DFT results

Crystal & Symmetry & Case & Theory & Lowest ω_opt(Γ) (< 0 if imaginary) [1/cm] \\
\hline
ordered Ta₀.₅Nb₀.₅S₄ & P422 & - & GGA-PBE & 141.7 \\
hexagonal VB₂ & - & -1% isotropic strain within the (0001) plane & BLYP & 422.9 \\
InAl2BP4 & R3m & - & PET-MAD-S 1.6 (machine-learned potential) & 58.71 \\
PdPtCo2O4 & C2/m & - & PET-OMat-S (machine-learned potential) & 116.4 \\
Co₃Ni₄Fe & P2/m & - & EAM (force field) & 122.2 \\
PdCuAl₂ & P3̄m1 & lattice fixed to that of AuCuAl₂ & EAM (force field) & 104.3 \\
Al2PAs & R3m & +2.4% biaxial strain in the (0001) plane, other dimensions held & GGA-PBE & 95.92 \\
InAlAsSb & P3m1 & +1.5% isotropic strain within the (101̄0) plane & PBE+rVV10L & 42.22 \\